Calculated properties

We ran r2SCAN with spin–orbit coupling on La1 O6 Y3 [#5] and found that its VB spin splitting is 16 meV and its conduction-band spin splitting Δc is 0.00 meV. When C6H7CdI2NO [#2] is calculated with r2SCAN with spin–orbit coupling, the VB spin splitting is 0.00 meV, the valence-band spin-splitting coefficient α is 0.00 eV Å, the conduction-band spin splitting Δc is 0.00 meV and the conduction-band spin-splitting coefficient α is 0.00 eV Å. We ran r2SCAN with spin–orbit coupling on Ca2 O1 Ra2 Sb2 [#139] and found that its VB spin splitting is 0.00 meV, its valence-band spin-splitting coefficient α is 0.00 eV Å, its conduction-band spin splitting Δc is 0.00 meV and its conduction-band spin-splitting coefficient α is 0.00 eV Å. We ran r2SCAN with spin–orbit coupling on Tl2SiS3 [P-1] and found that its VB spin splitting is 0.00 meV, its valence-band spin-splitting coefficient α is 0.00 eV Å, its conduction-band spin splitting Δc is 0.00 meV and its conduction-band spin-splitting coefficient α is 0.00 eV Å. We ran r2SCAN with spin–orbit coupling on In1 Te6 Y3 [#36] and found that its VB spin splitting is 0.00 meV, its valence-band spin-splitting coefficient α is 0.07 eV Å and its conduction-band spin splitting Δc is 0.00 meV. We ran r2SCAN with spin–orbit coupling on C2 Mg1 O6 Sn1 [#148] and found that its VB spin splitting is 0.00 meV, its valence-band spin-splitting coefficient α is 0.00 eV Å, its conduction-band spin splitting Δc is 0.00 meV and its conduction-band spin-splitting coefficient α is 0.00 eV Å. When Ge1 Na1 O3 Rb1 [#33] is calculated with r2SCAN with spin–orbit coupling, the VB spin splitting is 0.00 meV and the conduction-band spin splitting Δc is 0.00 meV. When C9H9ClCuN5 [P-1] is calculated with r2SCAN with spin–orbit coupling, the VB spin splitting is 0.00 meV, the valence-band spin-splitting coefficient α is 0.00 eV Å, the conduction-band spin splitting Δc is 0.00 meV and the conduction-band spin-splitting coefficient α is 0.00 eV Å. We ran r2SCAN with spin–orbit coupling on C12H12Cl2N2Zn [#11] and found that its VB spin splitting is 0.00 meV, its valence-band spin-splitting coefficient α is 0.00 eV Å, its conduction-band spin splitting Δc is 0.00 meV and its conduction-band spin-splitting coefficient α is 0.00 eV Å. When Ce1 I6 K2 [#148] is calculated with r2SCAN with spin–orbit coupling, the VB spin splitting is 0.00 meV, the valence-band spin-splitting coefficient α is 0.00 eV Å, the conduction-band spin splitting Δc is 0.00 meV and the conduction-band spin-splitting coefficient α is 0.00 eV Å. When B1 F1 O4 Pb3 [#57] is calculated with r2SCAN with spin–orbit coupling, the VB spin splitting is 0.00 meV, the valence-band spin-splitting coefficient α is 0.00 eV Å, the conduction-band spin splitting Δc is 0.00 meV and the conduction-band spin-splitting coefficient α is 0.00 eV Å. We ran r2SCAN with spin–orbit coupling on Pb1 Sr4 Te5 [#139] and found that its VB spin splitting is 0.00 meV, its valence-band spin-splitting coefficient α is 0.00 eV Å, its conduction-band spin splitting Δc is 0.00 meV and its conduction-band spin-splitting coefficient α is 0.00 eV Å. We ran r2SCAN with spin–orbit coupling on As4 Ba3 Sn2 [#15] and found that its VB spin splitting is 0.00 meV, its valence-band spin-splitting coefficient α is 0.00 eV Å, its conduction-band spin splitting Δc is 0.00 meV and its conduction-band spin-splitting coefficient α is 0.00 eV Å. When AgBiP2S6 [P-1] is calculated with r2SCAN with spin–orbit coupling, the VB spin splitting is 0.00 meV, the valence-band spin-splitting coefficient α is 0.00 eV Å, the conduction-band spin splitting Δc is 0.00 meV and the conduction-band spin-splitting coefficient α is 0.00 eV Å. When Ag1 Br6 Na2 Tl1 [#146] is calculated with r2SCAN with spin–orbit coupling, the VB spin splitting is 20 meV, the valence-band spin-splitting coefficient α is 0.29 eV Å, the conduction-band spin splitting Δc is 0.00 meV and the conduction-band spin-splitting coefficient α is 0.09 eV Å. We ran r2SCAN with spin–orbit coupling on S2 Se1 Tl2 [#36] and found that its VB spin splitting is 0.00 meV and its conduction-band spin splitting Δc is 120 meV. When Ta3O7F [Cmmm] is calculated with r2SCAN with spin–orbit coupling, the VB spin splitting is 0.00 meV, the valence-band spin-splitting coefficient α is 0.00 eV Å, the conduction-band spin splitting Δc is 0.00 meV and the conduction-band spin-splitting coefficient α is 0.00 eV Å. When C12H15F3N4O2Sn [P-1] is calculated with r2SCAN with spin–orbit coupling, the VB spin splitting is 0.00 meV, the valence-band spin-splitting coefficient α is 0.00 eV Å, the conduction-band spin splitting Δc is 0.00 meV and the conduction-band spin-splitting coefficient α is 0.00 eV Å. We ran r2SCAN with spin–orbit coupling on rubidium tetrathiomolybdate [#62] and found that its VB spin splitting is 0.00 meV, its valence-band spin-splitting coefficient α is 0.00 eV Å, its conduction-band spin splitting Δc is 0.00 meV and its conduction-band spin-splitting coefficient α is 0.00 eV Å. We ran r2SCAN with spin–orbit coupling on silver hexacyanocobaltate [#162] and found that its VB spin splitting is 0.00 meV, its valence-band spin-splitting coefficient α is 0.00 eV Å, its conduction-band spin splitting Δc is 0.00 meV and its conduction-band spin-splitting coefficient α is 0.00 eV Å. We ran r2SCAN with spin–orbit coupling on Cu1 Mg1 Na1 S2 [#13] and found that its VB spin splitting is 0.00 meV, its valence-band spin-splitting coefficient α is 0.00 eV Å, its conduction-band spin splitting Δc is 0.00 meV and its conduction-band spin-splitting coefficient α is 0.00 eV Å. We ran r2SCAN with spin–orbit coupling on Al1 Cl8 Li5 [#65] and found that its VB spin splitting is 0.00 meV, its valence-band spin-splitting coefficient α is 0.00 eV Å, its conduction-band spin splitting Δc is 0.00 meV and its conduction-band spin-splitting coefficient α is 0.00 eV Å. When Au1 F6 H1 K2 [#2] is calculated with r2SCAN with spin–orbit coupling, the VB spin splitting is 0.00 meV, the valence-band spin-splitting coefficient α is 0.00 eV Å, the conduction-band spin splitting Δc is 0.00 meV and the conduction-band spin-splitting coefficient α is 0.00 eV Å. When ScPoBr [Pmmn] is calculated with r2SCAN with spin–orbit coupling, the VB spin splitting is 0.00 meV, the valence-band spin-splitting coefficient α is 0.00 eV Å, the conduction-band spin splitting Δc is 0.00 meV and the conduction-band spin-splitting coefficient α is 0.00 eV Å. When Bi3 P1 Se3 [#11] is calculated with r2SCAN with spin–orbit coupling, the VB spin splitting is 0.00 meV, the valence-band spin-splitting coefficient α is 0.00 eV Å, the conduction-band spin splitting Δc is 0.00 meV and the conduction-band spin-splitting coefficient α is 0.00 eV Å. When Cs4 Cu1 Rb1 Sb2 [#166] is calculated with r2SCAN with spin–orbit coupling, the VB spin splitting is 0.00 meV, the valence-band spin-splitting coefficient α is 0.00 eV Å, the conduction-band spin splitting Δc is 0.00 meV and the conduction-band spin-splitting coefficient α is 0.00 eV Å. We ran r2SCAN with spin–orbit coupling on Al1 K1 Se2 [#15] and found that its VB spin splitting is 0.00 meV, its valence-band spin-splitting coefficient α is 0.00 eV Å, its conduction-band spin splitting Δc is 0.00 meV and its conduction-band spin-splitting coefficient α is 0.00 eV Å. We ran r2SCAN with spin–orbit coupling on C6H6CdCl2N4 [#14] and found that its VB spin splitting is 0.00 meV, its valence-band spin-splitting coefficient α is 0.00 eV Å, its conduction-band spin splitting Δc is 0.00 meV and its conduction-band spin-splitting coefficient α is 0.00 eV Å. We ran r2SCAN with spin–orbit coupling on C18H19NO [#2] and found that its VB spin splitting is 0.00 meV, its valence-band spin-splitting coefficient α is 0.00 eV Å, its conduction-band spin splitting Δc is 0.00 meV and its conduction-band spin-splitting coefficient α is 0.00 eV Å. We ran r2SCAN with spin–orbit coupling on Ca2 O4 Ti1 [#139] and found that its VB spin splitting is 0.00 meV, its valence-band spin-splitting coefficient α is 0.00 eV Å, its conduction-band spin splitting Δc is 0.00 meV and its conduction-band spin-splitting coefficient α is 0.00 eV Å. We ran r2SCAN with spin–orbit coupling on Ba1 Cu2 Ge1 Se4 [#152] and found that its VB spin splitting is 16 meV, its valence-band spin-splitting coefficient α is 0.25 eV Å, its conduction-band spin splitting Δc is 0.00 meV and its conduction-band spin-splitting coefficient α is 0.09 eV Å. When C11H20AuClN2 [#15] is calculated with r2SCAN with spin–orbit coupling, the VB spin splitting is 0.00 meV, the valence-band spin-splitting coefficient α is 0.00 eV Å, the conduction-band spin splitting Δc is 0.00 meV and the conduction-band spin-splitting coefficient α is 0.00 eV Å.